Calculated properties

[DFT (LDA)] tetragonal ordered HgSn0.5Ge0.5As2 [I-4], neutral vacant Ge site (Va_Ge), 32 atoms per supercell, pure elements as reference (remark: doubtful: it includes the strain energy of another functional's geometry): E_form = 2.24 eV